Calculated properties

Crystal & Method & a-axis lattice parameter [Å] & Average Au-Au bond length, d$_{avg}$ [Å] & ⟨r_Au-Cu⟩, mean bond length [Å] & Average Cu-Cu bond length, d$_{avg}$ [Å] \\
\hline
disordered A1 (fcc) phase of Cu$_{0.917}$Au$_{0.083}$ & r²SCAN & 3.635 & 2.746 & 2.626 & 2.560 \\